According to ωB97M(2)//PBE0-D3(BJ), the gas-phase reaction Al(iBu)3 + NH3 → Al(iBu)2(NH2) + isobutane (remark: not checked against measurements; the barrier from the reactants' complex may be much higher) has a Δ‡H (one step, 298 K, from separated reactants) of 23.2 kJ/mol.
At the r2SCAN with spin–orbit coupling + Boltzmann transport with a constant mean free path level, SrSn (Cmcm) (r2SCAN structure, axes c < a < b) (remark: the same calculation in r2SCAN missed its lab check; the mean Hall coefficient's sign depends on the scattering that is assumed; so anisotropic that a polycrystal's value can lie far from the mean) shows an initial slope dρ_H/dB of the ordinary Hall resistivity for B ∥ a at 295 K (negative if electron-like) of -18.5 ×10⁻¹⁰ m³/C, an ordinary low-field Hall coefficient R$_{H}$ for B ∥ b at 295 K (negative for electrons) of 7.39 ×10⁻¹⁰ m³/C, an ordinary weak-field Hall coefficient at 295 K with the field along the c axis (negative for electron-like carriers) of -7.24 ×10⁻¹⁰ m³/C and an ordinary Hall coefficient R$_{0}$ in the weak-field limit at 295 K, averaged over directions (negative for electron-like carriers) of -6.12 ×10⁻¹⁰ m³/C.
According to r2SCAN+rVV10//rev-vdW-DF2, RhF$_{5}$* + AlH$_{3}$F* → RhHF$_{5}$* + AlH$_{2}$F* on RhAl(110) (Al/Rh termination) (remark: this method puts whole depositions too far uphill; the surface itself rearranges) has a ΔE$_{r}$ (each adsorbed species calculated separately) of 1.64 eV.
At the a collision-limit estimate on ωB97M(2)//PBE0-D3(BJ) level, the gas-phase reaction CF3I → CF2I + F (remark: not checked against measurements) shows a log10 of an upper bound on the high-pressure rate constant in s⁻¹ at 200 °C of -36.7, a log10 of an upper bound on the high-pressure rate constant in s⁻¹ at 300 °C of -27.2 and a log10 of an upper bound on the high-pressure rate constant in s⁻¹ at 400 °C of -20.4.